Computed values

Calculations on an interstitial H2 molecule in a-InGaO with In:Ga = 1:2 (relative to H2 in the gas phase, for E_F at the conduction band minimum) with HSE06 (relaxed in HSE06) (remark: a learned potential made the glass; not checked against measurements) yield a standard deviation in the energy of formation of non-dissociated H2 across sites adjoining voids (net charge 0) of 0.12 eV.

Calculations on an interstitial H2 molecule in a-GaZnO with Ga:Zn = 5:1 (relative to H2 in the gas phase, for E_F at the conduction band minimum) with r²SCAN (remark: a learned potential made the glass; not checked against measurements) yield a standard deviation in the energy of formation of non-dissociated H2 across sites adjoining voids (net charge 0) of 0.13 eV.